Simulation summary

monoclinic HfO$_{2}$, point defect Hf$_\text{i}$, charge +3, spin 1/2, about C1 symmetry, nucleus: Hf with 7 O at 2.00 to 2.33 Å and 1 Hf at 2.56 Å, 2.56 Å from the atom with the most spin; r2SCAN on HSE06 geometries (remark: hardly checked against measurements for such a metal; the orbital term is left out, and may be large; the isotropic part lacks core polarization); isotropic hyperfine coupling constant of ¹⁷⁷Hf: 18.5 MHz; ¹⁷⁷Hf anisotropic hyperfine parameter b (A∥ = a + 2b): 12.8 MHz